Q: What does r²SCAN+rVV10 give for K3NbTe4 in I-43m?
A: The formation energy is -0.94 eV/atom.

Task: estimate the r²SCAN+rVV10 result for Zn11Sn3Ge4Sb2Te10 in I-4m2.
Answer: formation energy -0.35 eV/atom

Task: estimate the r2SCAN meta-GGA result for BaMn2O4 in I41/a.
Answer: formation energy -2.38 eV/atom

Task: estimate the r²SCAN+rVV10 result for Ag5SbPON in P21.
Answer: formation energy -0.37 eV/atom

Q: What does r²SCAN+U+rVV10 give for CrNbO5 in C2?
A: The formation energy is -2.31 eV/atom.

Task: estimate the r2SCAN meta-GGA result for MgScHfTiO6 in R3.
Answer: formation energy -3.44 eV/atom

Q: What does r²SCAN+rVV10 give for Zn3SnO5 in Pbcm?
A: The formation energy is -1.62 eV/atom.

Task: estimate the r²SCAN+rVV10 result for MgPd5P4 in I4/mcm.
Answer: formation energy -0.53 eV/atom

Q: What does r²SCAN+rVV10 give for IrSiTe in P21/c (no spin)?
A: The formation energy is -0.55 eV/atom.

Q: What does r2SCAN meta-GGA give for CaSn(CO3)2 in P21?
A: The formation energy is -1.88 eV/atom.

Task: estimate the r2SCAN meta-GGA result for Ga2TaO3 in P21/c.
Answer: formation energy -1.97 eV/atom

Task: estimate the r2SCAN meta-GGA result for KNb4O5F in P4/mmm.
Answer: formation energy -2.55 eV/atom